| Crystal | Symmetry | Case | Functional | Calculated lowest direct band-gap energy E_dir [eV] | measured |
|---|---|---|---|---|---|
| B-type Sc2O3 | - | - | HSE06 | 5.565 | Sc2O3 (Ia-3): band gap = 6.0 eV (approximate) |
| Na2BaPb2Te4 | C2/m, no. 12 | - | HSE06 | 1.136 | - |
| BeAs2 | C2/c, no. 15 | +1.6% (001) biaxial strain | TPSSh | 0.932 | - |
| SrCa3Zn2N2As2 | Pm, no. 6 | - | PBEsol | 0.848 | - |